Calculated properties

tetragonal LiAgPb2Te2F2 (P-4m2, No. 115) by HSE12 (remark: doubtful: it includes the strain energy of another functional's geometry) → E_mix (ref. AgPbTeF and LiPbTeF, both P4/nmm) -5.193 meV per atom
tetragonal Li3AgPb4Te4F4 (I-42m, No. 121) by HSE06 → E_mix (ref. AgPbTeF and LiPbTeF, both P4/nmm) -3.542 meV per atom